DFT results

GFN1-xTB (tight binding) gives zinc-blende SiGe (space group F-43m) an electron effective mass of 0.31 m₀. DFT (PBEsol) predicts that HfTiNb₂N₄ (space group Pmm2) (under biaxial strain of -1.5% in the (001) plane) has a density of states N(E) averaged over approximately EF ± 0.2 eV of 0.411 states/eV per atom, a strain energy of 8.898 meV/atom and an average in-plane stress (σxx + σyy)/2 (tensile > 0) of -8.947 GPa.